Calculated properties

PBEsol gives the band of the bend of SiH bonded to two Cl and Ge (the lower in wavenumber of 2 such; one mode per cell) at the reacting site after the step SiH2Cl2(g) → SiHCl2* + H* (at neighbouring atoms of two dimers in one row (bare Ge and bare Ge)) on bare silicon (001) surface with a 2×1 reconstruction (supercell cross-section 2.4 nm²) (remark: not checked against measurements; the product may have lower forms; rough, from few k-points) an infrared intensity (per cell, summed over both in-plane directions) of 91 km/mol.

r²SCAN+rVV10 gives the band of the Si-O stretch of OH bonded to Si (mixed with the motion of the slab's own bonds; one mode per cell) at the reacting site after the step O-H* + InMe3 → O-InMe2* + CH4 on Q³ α-cristobalite SiO₂(101) surface (4.9 SiOH nm⁻²) (supercell cross-section 1.6 nm²) (remark: not checked against measurements; the product may have lower forms) an infrared intensity (per cell, field normal to the surface) of 54 km/mol.